DFT results

Ti2Zn5Rh (I4/mmm); PBE; enthalpy of formation: -0.34 eV per atom
PbSnGeTe4 (R3m); PET-OMAD-S (machine-learned potential) (remark: doubtful: it includes the strain energy of another functional's geometry); enthalpy of formation: -0.17 eV per atom
MgSc3Ag4 (Im-3m); PBE; enthalpy of formation: -0.25 eV per atom
TaVNbTe6 (Cm); r2SCAN+rVV10 (remark: doubtful: it includes the strain energy of another functional's geometry); enthalpy of formation: -0.44 eV per atom
In3PAs2 (I-4m2); PBEsol; enthalpy of formation: -0.19 eV per atom
Ga3AlAs2P2 (Cm); PBE (remark: doubtful: it includes the strain energy of another functional's geometry); enthalpy of formation: -0.42 eV per atom
In3Al2P2As3 (Cm); SevenNet-l3i5 (machine-learned potential); enthalpy of formation: -0.36 eV per atom
NaH4PO5 (P21/m); SevenNet-0+D3(BJ) (machine-learned potential); enthalpy of formation: -1.69 eV per atom; vs experiment: NaH4PO5 (Pna21): formation enthalpy -438.1 kcal/mol (298 K)
Li2Mo6P3Cl3 (Pm), sheet, layer number N = 1; PET-MAD-S 1.6+D3(BJ) (machine-learned potential); enthalpy of formation: -0.46 eV per atom
Pt3Au (Pm-3m); MACE-MPA-0 (machine-learned potential); enthalpy of formation: 0.07 eV per atom
TiSnSSe3 (Pm); r2SCAN+D3(BJ); enthalpy of formation: -0.85 eV per atom
Na4BaSrCd2Sb4 (Pm); PW91 (remark: doubtful: it includes the strain energy of another functional's geometry); enthalpy of formation: -0.63 eV per atom
YB2C2 (P4/mbm); PBEsol; enthalpy of formation: -0.50 eV per atom
In9AlGa2Se12 (P31m); r2SCAN+D3(BJ) (remark: doubtful: it includes the strain energy of another functional's geometry); enthalpy of formation: -0.66 eV per atom
CoNi4AlSi4 (Cmmm); MACE-MPA-0 (machine-learned potential); enthalpy of formation: -0.40 eV per atom
Ta2WMo2 (C2/m); AM05 (remark: doubtful: it includes the strain energy of another functional's geometry); enthalpy of formation: -0.10 eV per atom